{"compound": "H/Ru(0001) (1 ML, fcc hollow)", "system": "I atom (in I3Si; bonded to Si; one of 3 alike) of reacted SiI4 (split into I3Si (on Ru) and I (on Ru)), coverage 0.99 per nm²", "method": "RPBE ΔSCF on r2SCAN+rVV10 geometries", "remark": "not checked against measurements; other products may be lower", "I 3d5/2 binding energy shift relative to I bonded to Si in gas-phase SiI4 (work function of the adsorbate-free surface added) [eV]": -2.33}
{"compound": "clean RuAl(110)", "system": "I atom (bonded to Si; one of 2 alike) of intact adsorbed SiI4, coverage 1.00 per nm²", "method": "r2SCAN ΔSCF on r2SCAN+rVV10 geometries", "remark": "not checked against measurements; at best metastable, as a reacted form is lower; a charge-transfer final state, so the main line may lie higher", "I 3d5/2 binding energy shift relative to I bonded to Si in gas-phase SiI4 (work function of the adsorbate-free surface added) [eV]": -2.73, "I 3d5/2 core-level shift minus its initial-state part, both relative to I bonded to Si in gas-phase SiI4 and with the adsorbate-free surface work function added [eV]": -2.07}